DFT results

We ran r2SCAN meta-GGA on ZnBePN3 (Pna21) and found that its net moment is 0.00 μB per atom. We ran r2SCAN meta-GGA on H1 Nd7 Pt3 (P6_3mc) (NM calculation) and found that its density is 9.24 g/cm³ and its states at Fermi level is 0.876 per eV per atom. We ran r2SCAN+rVV10 on Zn2SnSiN4 (Pna21) and found that its volume is 11.7 Å³ per atom. We ran r2SCAN+U on neutral V_O in Al16 Ca1 Co7 O32 (P-43m) and found that its change of the net moment by a vacancy is 0.00 μB.